PBEsol+DMFT at 600 K with a fixed double counting run on L12 FeNi3 (Pm-3m, cubic), double counting: fixed, bands: pbesol, kelvin: 600 finished: change in resistivity ρ on lowering the assumed scattering rate from Γ to Γ/10 = 23 %, electronic thermal conductivity κe in the paramagnetic state at 600 K from DMFT = 18.3 W/mK
r2SCAN meta-GGA run on hexagonal TbPt2Cu3(0001) slab (P6/mmm, hexagonal) finished: surface formation energy = 1.69 J m⁻²
r2SCAN meta-GGA run on tetragonal FePt4 (I4/m, tetragonal) finished: shear modulus G = 76 GPa, Young's modulus (Y) = 208 GPa
r2SCAN meta-GGA run on Rb2Sn2O3 (R-3m) finished: shear modulus G = 23 GPa, Young's modulus (Y) = 54 GPa
r2SCAN meta-GGA run on Ag2Au7 (P-31m) finished: net magnetization = 0.00 μB/atom
r2SCAN+rVV10 run on ordered inverse spinel Zn2TiO4(001) slab finished: surface formation energy = 1.28 J m⁻²
TASK run on lithium niobite (LiNbO2) finished: calculated Eg^dir − Eg (TASK) = 0.00 eV
r2SCAN meta-GGA run on In5As3S3 (Cm), temperature: 300 finished: largest principal value of the r2SCAN BTE lattice thermal conductivity tensor at 300 K = 7.28 W/mK, mean κ_lat at 300 K with no phonon–isotope scattering (r2SCAN phonon BTE) = 6.66 W/mK, relative weight of four-phonon processes in the scattering of heat-conducting phonons at 300 K (r2SCAN Boltzmann transport) = 10.9 %, Λ50 at 300 K (phonon BTE, r2SCAN) = 194.9 nm, r2SCAN-BTE κl ∥ a at 300 K = 7.02 W/mK, lattice thermal cond. κ_latt ∥ b (T = 300 K, r2SCAN, Boltzmann eq.) = 5.72 W/mK
HSE06 hybrid DFT run on orthorhombic MgGaF5 (C2221, orthorhombic), temperature: 300 finished: HSE06 lattice thermal conductivity κ_lat in the c direction at 300 K from the phonon Boltzmann equation = 6.06 W/mK
PBEsol, with HSE06's band energies run on spinel CdAl2O4 finished: acoustic phonon contribution to electron resistivity (to the nearest 5%) = 0.00 %, electron momentum relaxation time = 57 fs, mobility of electrons along the most favourable axis, calculated with full matrix elements = 280 cm² V⁻¹ s⁻¹, magnitude of the thermoelectric power α for electron doping of 10¹⁸ cm⁻³ within that model = 310 μV/K, electron density-of-states effective mass (HSE06) = 0.34 m_e, product of the electron mobility and the 3/2 power of the relative DOS effective mass = 57 cm² V⁻¹ s⁻¹
AMSET without the carriers' screening of phonons (r2SCAN's bands fitted to HSE06's, with spin-orbit coupling) run on orthorhombic MgZnSe2 (Pmn21, orthorhombic) finished: POP share of the total electron scattering rate at 600 K (pure crystal) = 97 %, AMSET n-type PF_best/PF_worst at 600 K and the optimal doping for the best axis = 1.1, maximum n-type power factor along the best axis at 600 K (AMSET) = 3.6 μW/(cm K²), electrical conductivity at an electron concentration of 10¹⁹ cm⁻³ and 600 K (AMSET) = 103 S/cm, electron mobility at n = 10¹⁹ cm⁻³ and 600 K (AMSET) = 65 cm² V⁻¹ s⁻¹
G₀W₀@r2SCAN run on tetragonal HfO2 (P42/nmc, tetragonal) finished: G0W0 Fermi surface complexity factor for holes = 6.2, minimum directional hole effective mass (G₀W₀) = 1.61 m_e, mh* (G0W0, heaviest direction) = 1.92 m_e, assured Nv*K* for holes from single-shot GW = 3.2, assured DOS mass md* for holes from G₀W₀ = 2.94 m_e
r2SCAN meta-GGA run on trigonal CaAl2Ge2O8 (P-3, trigonal) finished: V/N = 13.7 A^3/atom
Boltzmann equation in r2SCAN run on monoclinic YAl3N4 (Cm, monoclinic) finished: fractional contribution of intermode tunnelling to κph at T = 300 K from the phonon Boltzmann equation in r2SCAN = 0.00 %, ratio of maximum to minimum directional lattice thermal conductivity at 300 K from the Boltzmann transport equation with the r2SCAN functional = 2.26, minimum over directions of the lattice thermal conductivity κl at 300 K from r2SCAN Boltzmann transport = 19.11 W/mK, r2SCAN average phonon linewidth-to-frequency ratio at 300 K = 0.6 %, orientation-averaged phonon thermal conductivity at 300 K from r²SCAN Boltzmann transport calculations = 28.43 W/mK
r2SCAN meta-GGA run on monoclinic Sc2Ge2O7 (P21/m, monoclinic) finished: net magnetization = 0.00 μB/atom
r2SCAN+rVV10 run on In3AsTe6 (P-1) finished: formation energy = -0.27 eV atom⁻¹